First-principles data

formula, space group, system, method, "distance between the slab's top and bottom atomic planes, not counting H [Å]", smallest separation between two non-hydrogen atoms [Å]
lonsdaleite (C), P63/mmc, "(10-11) surface, 12.5 Å film, hydrogen-capped", GGA-PBE, 12.48, 1.528